Calculated properties

According to HSE06@PBE, a nanosheet of ordered In0.5Ga0.5S (space group R3m, #160) (4 ML) has a calculated lowest direct band-gap energy E_dir of 1.671 eV.

According to r2SCAN, Au2Mg (space group I4/mmm, #139) (remark: doubtful) has a lattice parameter c of 8.909 angstrom.

At the PBE level, Sc2CS (space group P3m1, #156) shows a lattice constant a of 3.801 angstrom, a lattice parameter c of 6.394 angstrom, a crystallographic density Dx of 2.781 g/cm3, an average nearest-neighbor distance ⟨dNN⟩ of 2.210 angstrom and a shortest interatomic contact of 2.051 angstrom.

According to PBE+D3(BJ), ordered Hf0.5Ti0.5NCl (space group Pmm2, #25) has a calculated largest Eg near the Fermi energy of 0.978 eV and a calculated E_LUMO − E_HOMO of 0.978 eV.